DFT results

Within r2SCAN meta-GGA, Ca3Cu2Zn2Si4 (Immm) is found to have a magnitude of the Zn quadrupole coupling constant of 7.44 MHz and a highest NQR transition frequency for Zn of 2.22 MHz.
Within r2SCAN meta-GGA, Sc6MgAl2 (P42/mnm) is found to have a magnitude of the Al quadrupole coupling constant of 0.751 MHz and a highest NQR transition frequency for Al of 0.219 MHz.
Within r2SCAN+U, MnVAsO6 (P-31c, #163) is found to have a magnitude of the V quadrupole coupling constant of 3.31 MHz, a highest NQR transition frequency for V of 0.709 MHz, a principal component of the electric field gradient at the arsenic site of 0.119 ×10²¹ V/m², a η of the EFG at As of 0.00, a magnitude of the As quadrupole coupling constant of 0.898 MHz and a highest NQR transition frequency for As of 0.449 MHz.
Ca2CoNi3Ge4 (P-4m2, #115) was studied in r2SCAN meta-GGA, where its magnitude of the Co quadrupole coupling constant equals 14.2 MHz and its highest NQR transition frequency for Co equals 3.03 MHz.